First-principles data

When trigonal S3 Se1 V1 W1 (P3m1) is calculated with BEEF-vdW, the density of states N(E) averaged over approximately E<sub>F</sub> ± 0.4 eV is 0.247 states/eV per atom, the near-E<sub>F</sub> spin polarization is -38.36 % and the highest spin moment of any atom is 0.914 μB.
When the neutral point defect V<sub>Cu</sub> in tetragonal Ag1 Cu2 Y5 (I4/mcm) (32-atom host supercell) is calculated with hybrid DFT (HSE06), the density of states N(E) averaged over approximately E<sub>F</sub> ± 0.4 eV is 0.951 states/eV per atom.
We ran DFT (LDA) on Ba4SrAu5 (P4/mmm) and found that its density of states N(E) averaged over approximately E<sub>F</sub> ± 0.4 eV is 0.717 states/eV per atom.
When the point defect Sn<sub>Zr</sub> (site 1 of 4) in trigonal Hf1 N6 Ti1 Zr4 (P3m1) (sublattice concentration 1/16) is calculated with HISS, the density of states N(E) averaged over approximately E<sub>F</sub> ± 0.4 eV is 0.276 states/eV per atom.
We ran DFT (r2SCAN) on hexagonal La1 P2 Pt2 Sr1 (P6<sub>3</sub>/mmc) and found that its density of states N(E) averaged over approximately E<sub>F</sub> ± 0.4 eV is 0.299 states/eV per atom.
We ran DFT (LDA) on orthorhombic Mo1 S8 W2 Zr1 (Pmm2) and found that its density of states N(E) averaged over approximately E<sub>F</sub> ± 0.4 eV is 0.286 states/eV per atom.
We ran GFN1-xTB (tight binding) on the point defect Al<sub>Si</sub> (site 5 of 8) in monoclinic C2 Ge1 Si4 (Cm) (sublattice concentration 1/24) and found that its density of states N(E) averaged over approximately E<sub>F</sub> ± 0.4 eV is 0.230 states/eV per atom.
We ran DFT (r2SCAN) on the point defect Nb<sub>Zr</sub> in rhombohedral V3 W1 Zr2 (R-3m) (12.5% Nb doping) and found that its density of states N(E) averaged over approximately E<sub>F</sub> ± 0.4 eV is 1.321 states/eV per atom.
When tetragonal Ge1 Ru6 Si3 W2 (I4mm) is calculated with DFT (r2SCAN), the density of states N(E) averaged over approximately E<sub>F</sub> ± 0.4 eV is 0.398 states/eV per atom and the mixing enthalpy with respect to P4/mmm WRu<sub>3</sub>Si<sub>2</sub> and P4/mmm WRu<sub>3</sub>Ge<sub>2</sub> is 10.04 meV/atom.
When TaNbMnB4 (Imm2) is calculated with hybrid DFT (HSE06), the density of states N(E) averaged over approximately E<sub>F</sub> ± 0.4 eV is 0.189 states/eV per atom, the near-E<sub>F</sub> spin polarization is -0.55 % and the highest spin moment of any atom is 3.127 μB.
We ran DFT (r2SCAN) on MnPtFe10 (P1) and found that its density of states N(E) averaged over approximately E<sub>F</sub> ± 0.4 eV is 0.922 states/eV per atom, its near-E<sub>F</sub> spin polarization is -61.20 % and its highest spin moment of any atom is 3.115 μB.
We ran AM05 on monoclinic N5 O2 Zr5 (C2/m) and found that its density of states N(E) averaged over approximately E<sub>F</sub> ± 0.4 eV is 0.129 states/eV per atom.
We ran SG4 on the neutral point defect Zr<sub>i</sub> in rhombohedral P1 Zr1 (R3m) (28-atom host supercell) and found that its density of states N(E) averaged over approximately E<sub>F</sub> ± 0.4 eV is 0.372 states/eV per atom.
When monoclinic Ba3 Ga4 Si2 (C2/m) is calculated with HSEsol, the density of states N(E) averaged over approximately E<sub>F</sub> ± 0.4 eV is 0.359 states/eV per atom.
When Pt substituting for Ru in Ru2AlSi (P4/mmm) (1 in 16) is calculated with DFT (r2SCAN) (remark: doubtful), the density of states N(E) averaged over approximately E<sub>F</sub> ± 0.4 eV is 0.271 states/eV per atom.
When the neutral point defect Vac<sub>V</sub> (site 2 of 3) in orthorhombic Rh5 V3 (Amm2) (32-atom host supercell) is calculated with DFT (r2SCAN) (remark: doubtful: the cells may be in different spin or electronic states, so their differences needn't come from the stated change), the density of states N(E) averaged over approximately E<sub>F</sub> ± 0.4 eV is 0.818 states/eV per atom and the total magnetic moment per cell is 10.38 μB.